Compound  Symmetry  Case  Functional  Remark  Electron effective mass [m_e]
CdMg2O4Zn  Pmm2  -  PBEsol  -  0.24
InN4ScY2  P2/m  (001) plane strained biaxially by -2.4%  PBEsol  -  0.24
AgF2Li  Cm  -2.4% [100] uniaxial strain, lateral dimensions fixed  AM05  -  0.75
TaNbN2  C2  -3.6% uniaxial strain along [100], other dimensions held  WC  doubtful: the gap is so narrow that the bands may be inverted  0.46
lithium zinc phosphide  F-43m  -  revPBE  doubtful  0.13
Al3B5N8  C2  -  BLYP  -  1.06
Zn4Sn2SiGeN8  P1  -2% biaxial strain in the (001) plane  r²SCAN  -  0.18
MgO7Zn6  Imm2  +3% biaxial strain parallel to (001), zero out-of-plane strain  PBE  -  0.15
SnSi6C7  R3m  -2% biaxial strain in the (0001) plane  PBEsol  doubtful: the gap is so narrow that the bands may be inverted  0.40
WMoSe4  -  sheet, +0.8% biaxial strain in its plane  GFN1-xTB (tight binding)  -  0.55
GeLa2O7Si  Cm  -  PBEsol  -  0.53
BaMgTe2O7  Ama2  -  PBE  -  1.15
GaInS6Sc2  R3  -  LDA  doubtful  0.41
InGa3Se4  P3m1  -  PBE+D3(BJ)  -  0.09
ZrTi3O8  P2/m  +3% biaxial strain in the (100) plane  PBE  -  1.01
CsLiPb2Br6  P4/mmm  -  PBE+D3  -  0.19